Computed values

V_N near the interface of coherently strained Al0.25Ga0.75N on GaN(0001), 3.5 Å into the Al0.25Ga0.75N from interface 1, the Ga face, (0001), of GaN against Al0.25Ga0.75N, total charge +1, reaction: the N vacancy + H2 → 2 H on its cations; HISS (remark: one path at one site in one model; the H2 is bound to the site; not checked against measurements); forward barrier height: 0.19 eV; reverse barrier: 2.06 eV; energy change of the reaction (products minus reactants): -1.87 eV
amorphous La2Hf2O7, reaction La-O + NH3 → La-NH2 + H-O of one molecule with one La-O bond, at one 2.55 Å bond picked as typical, with the attacked La bonded to 8 O, and the leaving O to 1 Hf and 3 La at angles of 101°, 111° and 115° to the bond; rev-vdW-DF2 on r2SCAN+rVV10 geometries (remark: barely checked against measurements; a learned potential made the glass; other bonds change too; probably about 0.2 eV too low, to judge by coupled cluster on molecules; the search is unsure in glasses with a metal; the attacked bond doesn't fully break; includes a lasting rearrangement of the glass; a higher saddle may lie on the way); energy of the transition state with respect to the separated reactants (free molecule and glass): 1.78 eV